At the rSCAN level, Be2ZnN2 (P-3m1, trigonal) shows a harmonic mean of the directional hole effective masses of 0.612 m0.